Computed values

Calculations on TiHf5N6 (P2/m, #10) with DFT (PBEsol) yield a N(E) within ~0.4 eV of EF of 0.314 states/eV per atom.
With DFT-LDA, we obtain for trinickel boride (Pnma, #62) (at 3 GPa) a N(E) within ~0.4 eV of EF of 0.814 states/eV per atom.
Calculations on Si7C (C2/m, #12) with GFN1-xTB (tight binding) yield a N(E) within ~0.4 eV of EF of 0.121 states/eV per atom.
Calculations on TaW3S8 (Pmm2) (+2% biaxial strain in the (010) plane) with GFN1-xTB (tight binding) yield a N(E) within ~0.4 eV of EF of 0.294 states/eV per atom, an energy relative to the unstrained structure of 9.514 meV atom⁻¹ and a mean in-plane stress σ∥ (positive = tensile) of 4.234 GPa.
With optB86b-vdW, we obtain for W4As3Te2Cl3 (Pm, #6) a N(E) within ~0.4 eV of EF of 0.478 states/eV per atom.
Calculations on δ-tantalum mononitride (Fm-3m, #225) with DFT (PBE) yield a N(E) within ~0.4 eV of EF of 0.400 states/eV per atom and a Γ-point frequency of the computational cell's topmost phonon branch of 434.8 1/cm.
With DFT-LDA, we obtain for ZnCdPbO3 (P4mm) (at 3 GPa) a N(E) within ~0.4 eV of EF of 0.071 states/eV per atom.
With DFT (PBE), we obtain for indigane (Pm-3m, #221) a N(E) within ~0.4 eV of EF of 0.118 states/eV per atom.